Simulation summary

crystal; space group; case; functional; remark; result
Co3ZnSi5; P3m1; +3.6% biaxial strain in the (0001) plane; RPBE; doubtful; mean density of states in a window of roughly ±0.2 eV centred on E_F 0.550 states/eV per atom
SnO2; C2; -2% biaxial strain in the (001) plane; DFT (PBEsol); -; "strain-induced change in total energy 2.239 meV/atom; average in-plane normal stress (+ tensile, − compressive) -0.524 GPa"